| compound | symmetry | case | theory | remark | result |
|---|---|---|---|---|---|
| amorphous gallium-zinc oxide (1:1 Ga:Zn) | - | Zn atom (bonded to 4 O; 3.63 Å from the defect) at an O vacancy holding one H (charge -1; as H on metal; the missing O was bonded to 2 Ga and 1 Zn; nearest metals Ga at 1.8 Å, Ga at 1.8 Å, Zn at 2.4 Å, Zn at 3.0 Å and Zn at 3.3 Å) | r2SCAN | such values missed their lab check; a learned potential made the glass; metals trap two of the electrons | ⁶⁷Zn C_Q 34.9 MHz; quadrupole asymmetry parameter η 0.55 |
| solid Pt(C9H5F5NO)2 (C9H5F5NO has SMILES [O-]C(=Cc1ccccn1)C(F)(F)C(F)(F)F) | - | molecular crystal, space group P21/c, 2 formula units per primitive cell, hypothetical packing copied from the Pd analogue | PBE0-D4//rev-vdW-DF2 | the same calculation in rev-vdW-DF2 missed its lab check on differences between like compounds; melting and decomposition are ignored; this method overstates metal-organics' vapor pressures, on average over tenfold | log10 vapour pressure (Pa) at 25 °C -6.1; log10 vapour pressure (Pa) at 150 °C 1.3; log10 vapour pressure (Pa) at 200 °C 3.2; log10 vapour pressure (Pa) at 250 °C 4.7; T_sub(P_vap = 1 Torr) 444 K |
| w-aluminum nitride | - | substitutional Sr on the Al site, charge +2, spin 3/2, about Cs symmetry, nucleus: Al with 4 N at 1.84 to 1.91 Å, 1.91 Å from the atom with the most spin, mean of 4 alike | HSE06 | the ground state is unsure; the isotropic part lacks core polarization | ²⁷Al isotropic hyperfine coupling constant -9.04 MHz; ²⁷Al dipolar hyperfine coupling b (A∥ = a_iso + 2b) 0.26 MHz |
| gaseous InH(NMe2) | - | name: (dimethylamido)hydridoindium | binary-encounter-Bethe (BEB) theory on G0W0 levels//ωB97X-D3(BJ) | not checked against measurements | electron energy at the ionization cross section maximum 72 eV |
| product complex of the gas-phase protolysis Ni(CH2CHCH2)Cp + CH3CH2OH → Ni(CH3CH2O)Cp + CH3CHCH2 | - | singlet | PBE0-D3(BJ)//ωB97X-D3(BJ) | not checked against measurements | relative enthalpy at 298 K (vs. separated reactants) -0.4 kJ mol⁻¹ |
| clean In2O3(111) (bixbyite, space group Ia-3) | - | C atom (bonded to 3 H and N; 4.9 Å above the adsorbate-free surface's top heavy atom; one of 2 alike) of intact adsorbed Hf(NEtMe)4, coverage 0.56 per nm² | HSE06 ΔSCF on r2SCAN+rVV10 geometries | its lab check passed, but had no case like this | C 1s BE (vs. E_vac of the adsorbate-free surface, one-point calibration to experiment) 290.60 eV |
| SF6 adsorbed on fluorinated wurtzite ZnO(10-10), with 11.9 F per nm² | - | coverage 0.75 per nm², intact | r2SCAN+rVV10 | not checked against measurements; the surface is metastable, as it has a lower form | Ead (negative values indicate attraction to the surface) -0.37 eV |
| rhombohedral YOF | R-3m | interstitial Cr | DD-RSH-CAM | a lower state may be missing; a further charge may be stable; the carriers may be the host's own; a charge may not be stable; this method missed its lab check | lowest thermodynamically stable charge state -2 e |
| β-Si3N4(0001) with 6.0 NH2 and 6.0 NH per nm² | - | etch step (*N)2(*NH)SiBr + HCl(g) → (*N)2(*NH)SiCl + HBr(g) (HCl replacing Br), 1.50 nm² cell | HSE06-D3(BJ)//r2SCAN+rVV10 | - | theoretical initial thin-slab band gap including surface states 4.42 eV; vacuum-referenced highest occupied eigenvalue of the slab prior to the step -5.16 eV; vacuum-aligned LUMO level of the starting slab -0.74 eV; theoretical electronic band gap of the thin slab model at the end of the step, including surface states, with any evolved gas removed 4.36 eV; E_HOMO − E_vac of the slab (after the step, any gaseous product desorbed) -5.13 eV; slab LUMO energy vs. vacuum after reaction, with any gas-phase product removed -0.77 eV |
| amorphous In-Ga-Zn oxide (In:Ga:Zn = 5:1:6) | - | In atom (neighbours O at 2.04, 2.09, 2.14, 2.16 and 2.29 Å; nearest metal In at 3.07 Å; 2.15 Å from the defect) at an O vacancy (charge +2; the missing O was bonded to 3 In; nearest metals In at 2.1 Å, In at 2.3 Å, In at 2.4 Å, In at 3.0 Å and In at 3.2 Å) | r2SCAN | such values missed their lab check, which had only other elements; a learned potential made the glass | ¹¹⁵In quadrupolar coupling constant C_Q -229 MHz; quadrupole asymmetry parameter η 0.70 |
| non-crystalline WO3 | - | reaction W-O + HF → W-F + H-O of one molecule with one W-O bond, at one 1.69 Å bond picked as typical, with the attacked W bonded to 6 O, and the leaving O to 1 W | r2SCAN+rVV10 | this method missed its lab check on reaction energies; a learned potential made the glass; its cells are open ones, with large voids; the search is unsure in glasses with a metal; the attacked bond doesn't fully break | energy of reaction from the separated gas molecule and glass, negative when energetically favored -0.22 eV |
| reaction Mo(C3H5)(C5H5)(CO)2 + AlH(CH3)2 → MoH(C5H5)(CO)2 + Al(CH2CHCH2)(CH3)2 in the gas phase | - | - | r2SCAN-D4//ωB97X-D3(BJ) | not checked against measurements | TS enthalpy at 298 K relative to separated reactants (singlet pathway, step 1 of 2) 57.6 kJ mol⁻¹ |
| gaseous HfCp2(OMe)2 | - | name: bis(cyclopentadienyl)dimethoxohafnium | G0W0@ωB97X-D3(BJ)//ωB97X-D3(BJ) | not checked against measurements | binding energy of occupied level 13, counted from the highest, with levels of like energy grouped 14.9 eV; binding energy of occupied level 14, counted from the highest, with levels of like energy grouped 17.5 eV; binding energy of occupied level 15, counted from the highest, with levels of like energy grouped 18.0 eV; binding energy of occupied level 16, counted from the highest, with levels of like energy grouped 21.2 eV; binding energy of occupied level 17, counted from the highest, with levels of like energy grouped 22.5 eV; binding energy of occupied level 18, counted from the highest, with levels of like energy grouped 27.0 eV |
| the reaction Al(CH3)2ClI* + Cu* → Al(CH3)ClI* + Cu(CH3)* on Al/Cu-terminated θ-CuAl2(101) | - | - | harmonic transition-state theory on RPBE//rev-vdW-DF2 | - | 200 °C forward rate constant per site at unit coverages, log10(k/s⁻¹) -2.8; 300 °C forward rate constant per site at unit coverages, log10(k/s⁻¹) -0.2; 400 °C forward rate constant per site at unit coverages, log10(k/s⁻¹) 1.6; log10 of the reverse rate constant in s⁻¹ at 300 °C, per site at unit coverages 0.8 |
| iridium monosilicide | Pnma | freestanding NW (wire axis ∥ [001], D = 0.86 nm), 26 atoms per repeat, as Ir13Si13, 300 K, current along the wire | RPBE on rescaled r2SCAN geometries | not checked against measurements | ballistic conductance 2.01 G₀; ballistic conductance normalised to cross-sectional area 0.260 ×10¹⁵ S/m²; Sharvin conductance per unit area relative to the bulk value 0.800; CRTA conductivity divided by the bulk value at identical τ 0.572 |
| reaction Rh(acac)(cod)* → Rh(cyclo[CH2CH2CHCHCH2CHCHCH])(acac)* + H* on Rh(211) precovered with 5.6 Al per nm² | - | 1.78 nm² cell, acac: acetylacetonate, cod: 1,5-cyclooctadiene | rev-vdW-DF2 | - | TS C···H distance (bond cleavage) 1.63 Å; rigid-slab imaginary frequency at the first-order saddle point, given as a positive number 865 cm^-1; net adsorbate charge at the transition state from Bader analysis -1.32 e; ZPVE correction to the forward barrier height -0.21 eV |
| Ta(110) (clean surface) | - | ordered monolayer of the carboxylic acid C8H8O2 (R-COOH → RCOO* + ½ H2, R = benzyl), 4.35 molecules per nm², 2 per cell | rev-vdW-DF2 | not checked against measurements | bare-substrate work function 4.98 eV |
| MnCl2 surface with (10-14) orientation | - | reaction Mn(NMe3)* + NMe3(g) → Mn(NMe3)2* at a top Mn atom (originally bonded to 5 Cl), 1.58 nm² cell | rev-vdW-DF2//r2SCAN+rVV10 | not checked against measurements; a state may be metastable | ΔE of ligand uptake -0.37 eV |
| diamond-cubic germanium | - | vacancy neighboring a substitutional C impurity, at the measured lattice, charge -1, spin 1/2, about Cs symmetry, nucleus: Ge with 4 Ge at 2.45 Å, 6.42 Å from the atom with the most spin, mean of 2 alike | HSE06 | sensitive to the k-mesh | spin density integrated over the atom's Voronoi cell 0.008 electrons; atomic s spin population ρs (PAW sphere) 0.001 electrons; spin-up minus spin-down p occupation in the atom's PAW sphere 0.005 electrons |
| the gas-phase reaction [LiMe]2 → 2 LiMe | - | - | a collision-limit estimate on ωB97M-V//PBE0-D3(BJ) | not checked against measurements | log10 of an upper bound on the high-pressure rate constant in s⁻¹ at 200 °C -4.0; log10 of an upper bound on the high-pressure rate constant in s⁻¹ at 300 °C -0.6; log10 of an upper bound on the high-pressure rate constant in s⁻¹ at 400 °C 1.8 |
| cubic diamond (carbon) | - | substitutional Ga impurity, charge +1, spin 1, about C3v symmetry, nucleus: Ga with 4 C at 1.76 to 1.82 Å, part of the defect, 1.82 Å from the atom with the most spin | HSE06 | probably depends on the cell's size; the isotropic part lacks core polarization | ⁶⁹Ga isotropic hyperfine coupling -151 MHz; ⁶⁹Ga anisotropic hyperfine parameter b (A∥ = a + 2b) -35.8 MHz |
| silicon-doped c-BN (F-43m) (Si on 6.25% of N sites, 5.3×10²¹ Si atoms per cm³) | - | periodic array of neutral dopants, at the undoped r2SCAN lattice, site symmetry -43m, no spin-orbit coupling | HSE06 on r2SCAN geometries | not checked against measurements; another form is close in energy, and other methods may prefer it; its carriers are neither clearly free nor bound; the valence band edge is ill-defined | theoretical centroid of the minority-spin Si p-derived in-gap level, measured from the valence band maximum 1.95 eV; theoretical lower band edge of the minority-spin Si p defect band within the gap, above EV 1.75 eV; theoretical upper edge of the minority-spin silicon p level in the band gap above the valence-band maximum 2.21 eV; percent occupancy of the minority-spin Si p level in the forbidden gap 83 %; fraction on the silicon atom of the minority-spin Si p level in the gap 28 % |
| gas-phase dissociative electron attachment e⁻ + Zr(OMe)3(OSiMe3) → Zr(OMe)3 + OSiMe3⁻ | - | - | PBE0-D3(BJ)//ωB97X-D3(BJ) | not checked against measurements | thermochemical onset at 0 K 2.77 eV |
| amorphous indium-gallium oxide (1:5 In:Ga) | - | Ga atom (bonded to 5 O; 3.44 Å from the defect) at interstitial H (charge -1; as H on metal; nearest metals Ga at 1.6 Å, In at 2.0 Å, In at 3.3 Å, Ga at 3.4 Å and Ga at 3.5 Å) | HSE06 on r2SCAN geometries | such values missed their lab check; a learned potential made the glass; usually not the lowest form at this charge | nuclear quadrupole coupling constant C_Q of ⁷¹Ga 15.0 MHz |